Simulation summary

Q: What does r²SCAN give for the v_Os[0] defect in VOs (space group Pm3̄m) (periodic cell with 32 atoms)?
A: The mean radial shift ⟨Δr⟩ of the defect's first neighbours (negative if inward) is -0.147 Å and the maximum displacement of a host atom from its unrelaxed position is 0.147 Å.

Q: What does r2SCAN+D4 give for the V_Ba[0] defect (14-fold site) in Ba₄SrGaAl₅ (space group P6̄m2) (periodic cell with 33 atoms)?
A: The density of electronic states g(E) within roughly 0.4 eV on either side of the Fermi level is 0.689 states/eV per atom.

Q: What does r2SCAN+rVV10 give for GeSb4S7 (space group P-3m1)?
A: The length of lattice vector a is 3.873 Å and the unit-cell parameter c is 21.68 Å.

Q: What does LDA give for a (010) slab of Ge₉C (≈8 Å thick, Ge → Si substitution at the outermost Ge sites) (remark: doubtful: the gap is so narrow that the bands may be crossed or inverted)?
A: The calculated minimum direct band gap is 0.074 eV.

Task: estimate the GGA-PBEsol result for the Sr₄CaO₅ (001) surface (space group I4/m) (t_film = 5.1 Å).
Answer: electron affinity χ 1.17 eV

Task: estimate the HISS result for the (010) surface of Ag2HgGeS3Te (space group Cm) (12.0 Å film).
Answer: calculated electronic band gap 2.12 eV

Q: What does HSE06 give for Li₂TlAsS₄ (space group I4̄2m)?
A: The calculated largest eigenvalue gap in the neighborhood of the Fermi level is 2.279 eV and the calculated E_LUMO − E_HOMO is 2.279 eV.

Q: What does r²SCAN give for Ga₄SiGeTe₂ (space group I4̄)?
A: The mh* (harmonic average over directions) is 0.134 m_e, the GH is 34.40 GPa, the polycrystalline Young's modulus (Hill) is 85.43 GPa, the E_mix (ref. Ga₂GeTe and Ga₂SiTe, both I4̄2d) is 0.450 meV atom⁻¹, the Voigt-Reuss-Hill Poisson ratio ν_VRH is 0.242 and the longitudinal sound velocity vl (polycrystalline) is 4.478 km s⁻¹.